DFT results

thermal ALD of Ir on Ir(111) from IrH(PF3)4, then O3, then H2 (doses: 10 Pa for 2 s then 100 Pa for 10 s then 100 Pa for 10 s, with 5 s purges) was studied in a mean-field microkinetic model on r²SCAN+rVV10//rev-vdW-DF2 (worse than guessing on published processes) (remark: this model missed its lab check; saturation is unsure, as dense layers rebuild the surface; unlimited, CVD-like growth from an endless supply of gas; not yet steady), where its net Ir gain per ALD cycle at a substrate temperature of 200 °C equals 0.77 atoms/nm².
thermal ALD of IrSi on Si-terminated IrSi(011) (axes b < a < c) from Ir(acac)(CO)2, then SiH3N(CH3)2 (doses: 10 Pa for 2 s then 100 Pa for 10 s, with 5 s purges, acac: acetylacetonate) was studied in a mean-field microkinetic model on RPBE//rev-vdW-DF2 (worse than guessing on published processes) (remark: this model missed its lab check; growth from the precursor alone may be false; the precursor already loosens a ligand as it lands; the model has no sink for the precursor's carbon, so any that stays limits growth; saturation is unsure, as dense layers rebuild the surface; self-limited growth, with solid SiO2 favoured), where its net Ir gain per ALD cycle at a substrate temperature of 300 °C equals 1.1 atoms/nm² and its net Si gain per ALD cycle at a substrate temperature of 300 °C equals 1.5 atoms/nm².